DFT results

[PBE0-D3(BJ)//ωB97X-D3(BJ)] gaseous AsBr, name: arsenic monobromide (remark: not checked against measurements): vertical ionisation energy (VIE) = 8.88 eV, AIE = 8.78 eV, E(neutral) − E(anion) with both at the neutral equilibrium geometry = 1.21 eV, electron affinity (adiabatic) = 1.32 eV, anion vertical detachment energy = 1.42 eV